compound, system, method, remark, result
product complex (PC) for the ligand exchange Nb(CH3)3Cl2(g) + AlCl3(g) → Nb(CH3)2Cl3(g) + Al(CH3)Cl2(g), spin-zero state, ωB97X-D3(BJ), -, Al–C distance (bond formed in the reaction) 1.93 Å; Mayer bond order of the Al–C bond formed in the reaction 1.14
Al(C2H5)3···CH3OH precursor complex on the gas-phase protolysis pathway to Al(C2H5)2(CH3O) + C2H6, spin-zero state, ωB97X-D3(BJ), -, length of the Al–C bond that is cleaved in the reaction 1.99 Å; MBO(Al–C) for the bond broken during the reaction 0.98; length of the H–O bond that is cleaved in the reaction 0.97 Å; MBO(H–O) for the bond broken during the reaction 0.92; Al–O distance (bond formed in the reaction) 2.01 Å; Mayer bond order of the Al–O bond formed in the reaction 0.44
the transition state of the gas-phase ligand exchange Ir(EtCp)(chd) + Al(CH3)3 → Ir(CH3)(chd) + Al(EtCp)(CH3)2, "singlet path, step 1 of 2; chd: 1,3-cyclohexadiene", ωB97X-D3(BJ), -, Al–C distance (bond formed in the reaction) 2.40 Å; Mayer bond order of the Al–C bond formed in the reaction 0.35
pre-reaction complex of the gas-phase ligand exchange AlH(CH3)2 + AlCl3 → AlH(CH3)Cl + Al(CH3)Cl2, spin-zero state, ωB97X-D3(BJ), -, length of the Al–C bond that is cleaved in the reaction 1.94 Å; MBO(Al–C) for the bond broken during the reaction 1.14; length of the Al–Cl bond that is cleaved in the reaction 2.23 Å; MBO(Al–Cl) for the bond broken during the reaction 0.74; Al–Cl distance (bond formed in the reaction) 2.33 Å; Mayer bond order of the Al–Cl bond formed in the reaction 0.56
gaseous AlMe(OtBu), name: (tert-butoxo)(methyl)aluminium, ωB97X-D3(BJ), -, centre-to-ligand Al–C distance 1.966 Å; Al–O distance 1.699 Å; θ(C–Al–O) 114 °
gaseous AlMe2(OMe)⁻, "doublet, anion of: methoxodimethylaluminium", ωB97X-D3(BJ), the ion is at best metastable, centre-to-ligand Al–C distance 1.999 Å; Al–O distance 1.775 Å; angle between two Al–C bonds 113 °; C-Al-O bond angle (min.) 107 °; largest C–Al–O bond angle 110 °